{"compound": "AuAg", "space_group": "R-3m", "system": "(11-20) surface, 4.4 Å film", "method": "WC", "remark": "doubtful: it includes the strain energy of another functional's geometry", "γ_surf [J/m2]": 1.2}
{"compound": "ZrTiN2 (10-10) surface", "space_group": "R-3m, #166", "system": "4.5 Å film", "method": "PET-OMat-S (machine-learned potential)", "γ_surf [J/m2]": 2.5}
{"compound": "rock-salt ZnO", "space_group": "Fm-3m", "system": "(001) surface, 10.7 Å film", "method": "PBEsol", "γ_surf [J/m2]": 0.8}
{"compound": "MnAu2 (0 0 1) surface", "space_group": "I4/mmm, #139", "system": "4.3 Å film", "method": "r2SCAN", "remark": "doubtful: it includes the strain energy of another functional's geometry", "γ_surf [J/m2]": 1.2}
{"compound": "W6Mo (1 1 0) surface", "space_group": "C2/m, #12", "system": "13.0 Å film", "method": "PBE", "remark": "doubtful: it includes the strain energy of another functional's geometry", "γ_surf [J/m2]": 3.5}
{"compound": "WP (11-20) surface", "space_group": "P-6m2, #187", "system": "4.8 Å film", "method": "LDA", "remark": "doubtful: it includes the strain energy of another functional's geometry", "γ_surf [J/m2]": 2.6}
{"compound": "HfTi2N3 (1 1 0) surface", "space_group": "I4/mmm, #139", "system": "6.5 Å film", "method": "MACE-MPA-0 (machine-learned potential)", "γ_surf [J/m2]": 1.4}
{"compound": "ScAlN2 (11-20) surface", "space_group": "R3m, #160", "system": "6.5 Å film", "method": "LDA", "γ_surf [J/m2]": 1.7}